Simulation summary

Crystal & Space group & System & Functional & Remark & Result \\
\hline
monoclinic InAl7N8 & Cm & lanthanum replacing aluminum (La_Al), alloy with ordered site occupancy, 2a crystallographic site with 4 adjacent nitrogen atoms, 1.91 Å away on average & DD-RSH-CAM & a charge may not be stable & highest stable defect charge state 2 e; lowest stable charge state q 0.00 e \\
4H-SiC(0001), with one OH on each top Si atom & - & F atom (bonded to B) of intact adsorbed BF3, coverage 1.02 per nm² & r2SCAN on r2SCAN+rVV10 geometries & an idealized termination & initial-state Bader charge of F (no core hole) -0.84 e; q_Bader(F) with the core hole (hole charge included) 0.01 e; Bader electron gain ΔN of the adsorbate in response to core ionization (overestimates the transferred charge) 0.10 \\
cubic trimolybdenum silicide & Pm-3n & (110) surface, outer planes as cut: Si2/Mo2/Mo2/Mo2 at depths of 0.0/0.9/1.7/2.6 Å & r2SCAN+rVV10//rev-vdW-DF2 & not checked against measurements & surface energy per unit area (at mid-range chemical potentials) 2.51 J m⁻² \\
monoclinic hafnium(IV) oxide & - & magnesium replacing hafnium next to nitrogen replacing oxygen (Mg_Hf–N_O), most favourable atomic arrangement for each defect charge & HSE06 & the supercell may bias an open shell's anisotropy; its two charges lie on unlike sites or axes; a charge isn't stable at this strain; not checked against measurements & Fermi level above E_V at which the stable charge state changes between +1 and 0, with -2% biaxial strain in the (001) plane 2.029 eV \\
a-In–Ga–Zn–O with cation ratio In:Ga:Zn = 1:3:6 & - & Zn atom (neighbours O at 1.98, 2.00, 2.03 and 2.10 Å; nearest metal Ga at 3.19 Å; 2.49 Å from the defect) at interstitial H (charge 0; as H on metal; nearest metals Zn at 1.7 Å, In at 2.3 Å, Zn at 2.5 Å, Ga at 2.6 Å and Ga at 3.2 Å) & HSE06 on r2SCAN geometries & a learned potential made the glass; the structure isn't a minimum in HSE06; the isotropic part lacks core polarization; this form is never the stable one in HSE06 & zinc-67 isotropic hyperfine constant -7.4 MHz; ⁶⁷Zn hyperfine tensor eigenvalue closest to zero -6.9 MHz; ⁶⁷Zn hyperfine coupling A_yy (intermediate-magnitude principal value) -7.6 MHz; largest-magnitude ⁶⁷Zn A-tensor principal component -7.8 MHz \\
cubic indium monophosphide & F-43m & Sb_In at the (111) CTB, rotational twin, charge state 0 & r2SCAN (VASP) & not checked against measurements & E_seg at the site nearest the fault plane, negative for binding -0.029 eV; minimum segregation energy among sites near the fault, negative if attractive -0.076 eV; change in the fault energy per 1% of sites (of the In sites, estimated for a dilute random solution) -1.0 mJ/m² \\
F-terminated Si0.5Ge0.5(100)-(2×1) with one F per dimer atom & - & etch step (*GeF)(*Si)2SiF + HF(g) → (*GeF)(*Si)SiF2 + *SiH (HF breaking the Si-Si back bond), central Si, starting bonds to F/Si/Si/Ge = 1.60/2.35/2.36/2.47 Å, dissociation of the 2.36 Å bond, 1.22 nm² per cell & transition-state theory on RPBE//r2SCAN+rVV10 & r2SCAN+rVV10 missed its lab check on barriers; one random arrangement of the alloy & log base 10 of the number of barrier crossings per second per open site from the gas at 25 °C and 1 Torr -21.2; log base 10 of the number of barrier crossings per second per open site from the gas at 250 °C and 1 Torr -10.8; log base 10 of the number of barrier crossings per second per open site from the gas at 600 °C and 1 Torr -5.2 \\
gas-phase reaction HfCpCl3 + SiH(OSiH3)3 → Hf(Si(OSiH3)3)Cl3 + CpH & - & second reactant: a molecular model of a hydride; surface modeled: silica & r2SCAN-D4//ωB97X-D3(BJ) & not checked against measurements; the new group bends back onto the metal, which a surface may not allow & H(products) − H(reactants) at 298 K 233.2 kJ mol⁻¹ \\
a-InGaZnO4 model prepared by cooling at 270 K/ps & - & O atom (bonded to 2 In and 2 Zn; to 1 In and 2 Zn without the defect; 1.89 Å from the defect) at an O vacancy (charge 0; the missing O was bonded to 1 In, 1 Ga and 2 Zn; nearest metals Zn at 1.7 Å, Zn at 1.7 Å, Ga at 1.7 Å, In at 2.4 Å and In at 3.4 Å) & HSE06 on r2SCAN geometries & such values missed their lab check; a learned potential made the glass; includes a lasting rearrangement of the glass & ¹⁷O quadrupolar coupling constant C_Q -2.22 MHz \\
otherwise bromine-terminated Si(001) 2x1 surface & - & reaction PH3(g) → PH2* + H* (dissociative adsorption) at the two atoms of one dimer (bare Si and bare Si), periodic surface cell, 2.36 nm² & RPBE//r2SCAN+rVV10 & not checked against measurements & E_ads before reaction (negative = bound) -0.74 eV; E_rxn (product vs. separated reactants) -1.70 eV \\
gaseous SnCl2 & - & name: tin dichloride & ωB97X-D3(BJ) & - & harmonic vibrational frequency of mode 1 of 3 (ascending order) 127 cm⁻¹; harmonic vibrational frequency of mode 2 of 3 (ascending order) 356 cm⁻¹; harmonic vibrational frequency of mode 3 of 3 (ascending order) 374 cm⁻¹ \\
polar Pca2₁ phase of Hf0.5Zr0.5O2 with 6.25 cat.% Y and compensating vacancies on 1.56% of O sites & - & uniform switching through the tetragonal structure, (001) film, ε_biax = 0%, one quasirandom Hf15Zr15Y2O63 cell & r2SCAN+rVV10 & this method missed its lab check; real films switch at far lower fields & intrinsic E_c from the steepest slope of the path (forward) 10.7 MV/cm; E_c,int from the path's maximum slope, backward direction 8.0 MV/cm \\
aqueous cleavage of the Sn-O bond of Sn(OH)3-OZn(OH)(H2O)2 (a cluster model of an oxide of In, Ga, Zn or Sn, such as IGZO or ITO) by H2O2 (keeping its O-O bond) & - & plus 3 explicit H2O, etchant conc. 1 M, route beginning with attachment of the incoming group to the metal & LC-ωPBE-D3(BJ)/SMD//B3LYP-D4 & this method missed its lab check; includes the metal's uptake of water; the metal may hold too few waters; forms with a further bridge, which can be much lower, were left out & Gibbs free energy of the reactant complex relative to the separated reactants at 25 °C -87.8 kJ mol⁻¹; Gibbs free energy difference ΔG at 25 °C of transition state 1 (Sn-O formation accompanied by H transfer) with respect to the sum of the isolated reactants -51.1 kJ mol⁻¹; G(first intermediate) − G(separated reactants) at 25 °C (intermediate with the bond intact and a new non-water group on the metal) -97.4 kJ mol⁻¹; free energy of the second transition state (2 hydrogen transfers) with respect to the isolated reactants at 25 °C -43.0 kJ mol⁻¹; ΔG(IM2) relative to isolated reactants (bond unbroken, new metal-bound group other than H₂O, T = 25 °C) -48.4 kJ mol⁻¹; G(TS3, Sn-O breaking) − ΣG(isolated reactants) at 25 °C -44.2 kJ mol⁻¹ \\
a-In–Ga–Zn–O with cation ratio In:Ga:Zn = 1:2:1 & - & O atom (bonded to 1 In, 1 Ga and 2 Zn; 2.77 Å from the defect) at interstitial H (charge -1; as H on metal; nearest metals Ga at 1.7 Å, Zn at 1.7 Å, Ga at 2.5 Å, Zn at 2.7 Å and Ga at 3.0 Å) & LAK on r2SCAN geometries & such values missed their lab check; a learned potential made the glass; usually not the lowest form at this charge; includes a lasting rearrangement of the glass & ¹⁷O quadrupolar coupling constant C_Q -2.31 MHz \\
the gas-phase dissociative ionization e⁻ + Ni(CO)2(SMe2) → Ni(CO)2⁺ + Me2S + 2 e⁻ & - & - & B2GP-PLYP-D3(BJ)//ωB97X-D3(BJ) & not checked against measurements; the double hybrid and the other functionals disagree & 0 K thermochemical threshold energy 10.47 eV \\
conversion of cyclic SiSiSi to open-chain SiSiSi (both adsorbed) on Mo(321) & - & - & r2SCAN+rVV10//rev-vdW-DF2 & not checked against measurements; an adsorbate's atoms are at most weakly bonded to each other & reaction energy E_rxn, non-interacting separate adsorbates -1.67 eV \\
aqueous cleavage of the Si-O bond of Si(OPO(OH)2)(OSiH3)2-OSiH3 (a cluster model of SiO2) by HF & - & 3 added explicit waters, c(etchant) = 1 mol/L, along the associative path & ωB97M-V/SMD//B3LYP-D4 & this method missed its lab check & ΔE‡_elec(gas) contribution to ΔG‡ (25 °C) -7.9 kJ mol⁻¹; continuum solvation contribution to the Gibbs energy of activation at 25 °C 26.7 kJ mol⁻¹; zero-point vibrational energy (ZPVE) contribution to the Gibbs energy of activation at 25 °C 5.0 kJ mol⁻¹; thermal contribution to the activation enthalpy (excluding zero-point energy) at 25 °C -7.0 kJ mol⁻¹; contribution of the entropy of activation to ΔG‡ at 25 °C (−TΔS‡) 17.2 kJ mol⁻¹ \\
Cl atom loss from gaseous CH3Cl to form CH3 & - & - & B2GP-PLYP-D3(BJ)//ωB97X-D3(BJ) & not checked against measurements & 0 K bond dissociation energy 3.43 eV \\
initially bare wurtzite ZnO(10-10) with 1.5 O/nm² each replaced by 2 F & - & reaction O(surface) + 2 HF(g) → 2 F(surface) + H2O(g), 1.34 nm^2 surface supercell & rev-vdW-DF2//r2SCAN+rVV10 & not checked against measurements & coverage-averaged reaction energy, 0 → this coverage -1.51 eV; interval-averaged reaction energy (coverage from 0.7/nm² to the current coverage) -1.56 eV \\
a-SiO2 (4.1 OH/nm²) & - & reaction [C2H3O2]* + Hf(MeCp)2Me2 → Me* + [C2H3O2]Hf(MeCp)2Me (Hf(MeCp)2Me2 = dimethylbis(methylcyclopentadienyl)hafnium) at a full inhibitor layer of acetic acid (bound by AcOH + OH* → C2H3O2* + H2O; 3.4 per nm²), simulation cell cross-section 1.45 nm² & r2SCAN+rVV10 & an unconfirmed saddle; one patch of a glass that a learned potential made; the slab has a lower form & Bader charge of the reacting Si atom at the transition state 3.25 e; Bader charge of the reacting O atom at the transition state -1.32 e; Bader charge of the reacting Hf atom at the transition state 2.20 e; Bader charge of the reacting C atom at the transition state -0.68 e \\
w-AlN(0001) capacitor (W(110) electrodes, shorted, V = 0) & - & t_FE = 8 cation layers, W (bcc) strained to the FE, abrupt interfaces, single domain & PBEsol on r2SCAN+rVV10 geometries & the same calculation in r2SCAN+rVV10 missed its lab check; includes any change in the interface's bonding & ferroelectric modulation of the electron barrier height (polarisation away from minus towards the electrode) -0.81 eV \\
GaF3(01-12) at its fivefold site & - & ligand transfer F* + TiCl4 → Cl* + TiFCl3, which hands Cl to a top Ga atom (originally bonded to 5 F), 2.01 nm² cell & HSE06-D3(BJ)//r2SCAN+rVV10 & not checked against measurements; the ligand ends on another atom & ΔE (separated reactants → separated products) -0.46 eV; reaction energy of the product desorption step 0.45 eV \\
unsupported 6-cation-layer Hf0.5Zr0.5O2 (001) slab cleaved from the tetragonal P42/nmc phase & - & orientation given in the axes of a 3.6 × 3.6 × 5.2 Å cell, Hf planes alternating with Zr planes, 1 H2O per surface, in-plane cell area 26 Å² & r2SCAN+rVV10 & not checked against measurements; the film left that phase as it relaxed, and what it became depends on the search & surface excess energy per unit area relative to the parent crystal and gaseous H2O at 0 K, averaged over both sides 0.345 J m⁻²; total energy referenced to the bulk monoclinic (P21/c) crystal and isolated H2O molecules at T = 0 K 186.5 meV per cation \\
a parallel bilayer of WSi2N4 midway between AbBcBbA BcCaCcB and AbBcBbA CaAbAaC stacking & - & sites lettered from the bottom, anions in capitals, doped by two symmetric gates, carriers at 300 K, atoms held fixed & LDA & not checked against measurements & electronic free energy relative to AbBcBbA BcCaCcB stacking with 3×10¹³ holes per cm² 10.06 meV per unit cell; electronic free energy relative to AbBcBbA BcCaCcB stacking with 1×10¹³ holes per cm² 10.11 meV per unit cell; electronic free energy relative to AbBcBbA BcCaCcB stacking with 0.3×10¹³ holes per cm² 10.05 meV per unit cell; electronic free energy relative to AbBcBbA BcCaCcB stacking with no carriers 9.97 meV per unit cell; electronic free energy relative to AbBcBbA BcCaCcB stacking with 0.3×10¹³ electrons per cm² 10.03 meV per unit cell; electronic free energy relative to AbBcBbA BcCaCcB stacking with 1×10¹³ electrons per cm² 10.04 meV per unit cell \\
amorphous Al2O3 with 7.2 × 10¹⁴ F atoms/cm² & - & reaction aniline → NHPh* + H* (by N-H scission), simulation cell cross-section 1.11 nm² & HSE06-D3(BJ)//r2SCAN+rVV10 & not checked against measurements; one patch of a glass that a learned potential made; the slab has a lower form & reaction energy with the products still adsorbed, referenced to the separated reactants -0.47 eV \\
Ta2O5 in the amorphous state & - & reaction Ta-O + H2O → Ta-OH + H-O of one molecule with one Ta-O bond, scission of a representative 2.07 Å bond, with 6 O around the attacked tantalum and 3 Ta around the leaving oxygen, whose other bonds lie 106° and 106° from it & transition-state theory on r2SCAN+rVV10 & not checked against measurements; a learned potential made the glass; other bonds change too; the search is unsure in glasses with a metal; the attacked bond doesn't fully break; no tunnelling or back reaction & log10 of the rate constant in s⁻¹ from the pre-reaction complex at 400 °C 6.6; log10 of the reaction rate per bond in s⁻¹ at 400 °C, in equilibrium with the gas at 1 bar -3.5; log10 of the rate constant in s⁻¹ from the pre-reaction complex at 900 °C 9.5; log10 of the reaction rate per bond in s⁻¹ at 900 °C, in equilibrium with the gas at 1 bar -0.1 \\
rearranged form of amorphous Si3N4 with NH2 and NH & - & recoil ejection of Si(NH2) from the surface, kick along the outward normal to the group Si(NH2) as a whole, which has 3 Si-N bonds to the surface and whose Si lies 2.25 Å below the highest atom, 1.16 nm² cell at 0 K & PBEsol on r2SCAN geometries & not checked against measurements; a learned potential made the glass & energy cost of removing a neutral Si(NH2) group with both fragment and surface held rigid 12.49 eV \\
gas-phase dissociation GeH2(OMe)⁻ → GeH2⁻ + OCH3 & - & - & ωB97M-V//ωB97X-D3(BJ) & not checked against measurements & reaction energy for dissociation at 0 K 3.36 eV \\
the gas-phase reaction In(OEt)3 + H2S → In(OEt)2(SH) + EtOH & - & - & ωB97M-V//PBE0-D3(BJ) & not checked against measurements; the reactants first form a complex; the barrier from the reactants' complex may be much higher & enthalpy of activation at 298 K (one step, relative to separated reactants) -42.6 kJ mol⁻¹; G_TS − ΣG(separated reactants) at 298 K and 1 bar, one step 5 kJ mol⁻¹; G_TS − ΣG(separated reactants) at 500 K and 1 bar, one step 39 kJ mol⁻¹; G_TS − ΣG(separated reactants) at 700 K and 1 bar, one step 72 kJ mol⁻¹ \\
Pt on Mo's site in free-standing monolayer 2H-MoSe2 & - & - & r2SCAN+rVV10 & such values missed their lab check & (0/-1) defect level above the top of the valence band 1.14 eV; (0/-1) defect level below the bottom of the conduction band 0.43 eV; charge-state transition energy E(0/-1) on the absolute vacuum scale -4.44 eV; (-1/-2) defect level above the top of the valence band 1.99 eV; (-1/-2) defect level below the bottom of the conduction band -0.42 eV; charge-state transition energy E(-1/-2) on the absolute vacuum scale -3.59 eV \\
wurtzite AlN with Ca on 16.7% of the cation sites and Ti on 16.7% of the cation sites & - & (0001) film at +3% biaxial strain, one quasi-random Al32Ca8Ti8N48 cell & r2SCAN & not checked against measurements & κ_⊥ (static, perpendicular to c, fixed strain) 10.94; clamped static relative permittivity along the c axis 13.37 \\
a-In–Ga–Zn–O with cation ratio In:Ga:Zn = 3:1:1 & - & In atom (with a share of the trapped electrons; neighbours O at 2.12, 2.12, 2.32 and 2.50 Å; nearest metal Ga at 2.71 Å; 1.69 Å from the defect) at an O vacancy (charge 0; the missing O was bonded to 3 In and 1 Ga; nearest metals In at 1.7 Å, Ga at 1.7 Å, In at 2.6 Å, In at 2.8 Å and In at 3.5 Å) & r2SCAN & a learned potential made the glass & defect-induced increase in the s-electron population of the atom's sphere 0.12 \\